First-principles data

1. Co4GeSi3 (R3): PET-OMat-S (machine-learned potential) energy of formation -0.49 eV per atom
2. FePtSe2 (P-3m1): PBE energy of formation -0.03 eV per atom
3. HfZr3O8 (R-3m): r2SCAN (remark: doubtful: it includes the strain energy of another functional's geometry) energy of formation -3.70 eV per atom
4. LiLaRu2O6 (Imm2): MACE-MPA-0 (machine-learned potential) energy of formation -1.85 eV per atom
5. Ti4VCN4 (R3m): r2SCAN (remark: doubtful: it includes the strain energy of another functional's geometry) energy of formation -1.66 eV per atom
6. CuMnP (P4/nmm): PBEsol (remark: doubtful: it includes the strain energy of another functional's geometry) energy of formation -0.26 eV per atom
7. SnGe6Si (P3m1): PBE energy of formation 0.05 eV per atom
8. ZnGeN2 (P3m1): PBEsol energy of formation -0.11 eV per atom
9. FePdB (Ima2): PBE (remark: doubtful: it includes the strain energy of another functional's geometry) energy of formation -0.03 eV per atom
10. PbSnNCl (R3m): PBEsol energy of formation -0.10 eV per atom
11. TaNb3C4 (C2/m): PBE energy of formation -0.64 eV per atom
12. Ti3SSe5 (P3m1): LDA (remark: doubtful: it includes the strain energy of another functional's geometry) energy of formation -1.21 eV per atom
13. Fe6Co5Pd (Pmmm): SevenNet-l3i5 (machine-learned potential) energy of formation -0.08 eV per atom
14. BiSb3Se6 (R3m): LAK (remark: doubtful: it includes the strain energy of another functional's geometry) energy of formation -0.17 eV per atom
15. GaAl5N6 (P3m1): PBE (remark: doubtful: it includes the strain energy of another functional's geometry) energy of formation -1.17 eV per atom
16. Ge3Si3C2 (P3m1): PET-OMAD-S (machine-learned potential) energy of formation 0.93 eV per atom